Crystal, Symmetry, Case, Theory, Remark, Result
FeCoPtNi, P2/m, +2% biaxial strain in the (100) plane, PBEsol, -, "density of states within about 0.2 eV of the Fermi level 0.875 states/eV per atom; mean Fermi velocity 3.261 10⁵ m/s; spin polarisation near the Fermi level -55.10 %; largest spin moment on one atom 2.889 μB; mean in-plane stress, positive in tension 8.284 GPa"
Ti2CrN, P63/mmc, -, optPBE-vdW, -, density of states within about 0.2 eV of the Fermi level 0.856 states/eV per atom; spin polarisation near the Fermi level -0.55 %; largest spin moment on one atom 2.175 μB
Cr2TaNbC4, P2/m, -, r2SCAN, -, lattice constant a 5.168 Å; lattice constant b 3.117 Å; lattice constant c 5.398 Å; density 8.674 g/cm³; mean distance to the nearest neighbour 2.151 Å; β of the conventional cell 110.4 °
Sn3S, Pmm2, +2% biaxial strain in the (001) plane, vdW-DF-cx, -, "energy relative to the unstrained cell 6.630 meV/atom; mean in-plane stress, positive in tension 1.763 GPa"
La2Pt5Si2, P4/mmm, -, r2SCAN, without LO-TO splitting, top optical phonon 349 cm-1
ordered Si2.5Ge1.5C, Cm, under 3 GPa pressure, GFN1-xTB (tight binding), -, volume 17.3 Å³/atom
LaO2, Fm-3m, -, r²SCAN-L, -, density of states within about 0.2 eV of the Fermi level 1.995 states/eV per atom; mean Fermi velocity 1.522 10⁵ m/s
ordered Ga0.5Al0.5P, P3m1, -1% equibiaxial strain in (0001), PBEsol, -, strain normal to the (0001) plane 0.471 %